DFT results

crystal & symmetry & method & remark & photon energy at which absorption reaches 1 per μm [eV] \\
\hline
ZrMgBr$_{4}$Cl$_{2}$ & C2, no. 5 & r2SCAN+rVV10 with independent particles and G0W0's gap, where absorption reaches 1 per μm & by direct transitions alone, 0.07 eV above the indirect gap & 5.13 \\